DFT results

Formula; Space group; Functional; Phonon-limited resistivity at 300 K [μΩ cm]
CaCdAg4; F-43m, cubic; DFT-r2SCAN; 15.1
SrYPt2; Amm2, orthorhombic; DFT-r2SCAN; 16.6
Ba2MgPd; R3m; DFT-PBEsol; 50.8
RuCu; P4/nmm; DFT-r2SCAN; 9.5
Hf2NbRu2Cu; P4mm, tetragonal; DFT-r2SCAN; 31.8
Ti2GeSi; Pmma, orthorhombic; DFT-r2SCAN; 21.0
TiWGe4; F222, orthorhombic; DFT-PBEsol; 52.3
Pd3MgCu2; P-3m1, trigonal; DFT-r2SCAN; 3.4
Ti4GaAlN2; P-6m2, hexagonal; DFT-PBEsol; 21.3
Ta3VC2Si2; Pm; DFT-r2SCAN; 34.7
AgCuAl6; Cmmm, orthorhombic; DFT-r2SCAN; 4.7
SrCaPd2Si2; P4mm, tetragonal; DFT-r2SCAN; 42.0